Calculated properties

* indium gallium aluminum nitride (In2GaAlN4) [No. 121]: PBE hole mass (harmonic mean over directions) 0.226 m_e
* yttrium tantalum niobium oxide (Y2TaNbO8) [No. 3]: PBEsol hole mass (harmonic mean over directions) 1.761 m_e